Calculated properties

DFT (PBEsol) run on amorphous Ru60Mo15N25, melt-quenched (remark: a learned potential made the glass) finished: characteristic distance from Mo to its nearest Mo neighbour = 2.89 Å, typical Mo–N distance (closest N to each Mo) = 2.02 Å, typical Mo–Ru distance (closest Ru to each Mo) = 2.60 Å, characteristic distance from N to its nearest N neighbour = 2.72 Å, typical N–Ru distance (closest Ru to each N) = 1.97 Å, characteristic distance from Ru to its nearest Ru neighbour = 2.55 Å